DFT results

monoclinic MgCa₃BaTe₅ (#8) was studied in DFT-PBEsol, where its total (electronic + ionic) dielectric constant equals 16.